Calculated properties

rev-vdW-DF2 run on bare α-Al2O3(1-102), ordered monolayer of the carboxylic acid C11H5F17O2 (R-COOH → RCOO* + H*, R = 1H,1H,2H,2H-perfluorodecyl, H* on a surface anion), 3.08 molecules per nm², 3 per cell finished: number of gauche bonds in the tails = 1 per cell, mean number of bonds to the surface = 2 per molecule, mean bond length from the molecule's O to the surface's Al = 1.92 Å
rev-vdW-DF2 run on pristine (100) facet of Cu, ordered monolayer of the alkyne C12H5F17 (R-C≡CH → RCC* + ½ H2, R = 1H,1H,2H,2H-perfluorodecyl), 3.16 molecules per square nanometre, with 1 in the computational cell finished: number of gauche bonds in the tails = 0 per cell, mean number of bonds to the surface = 6 per molecule, mean bond length from the molecule's C to the surface's Cu = 2.13 Å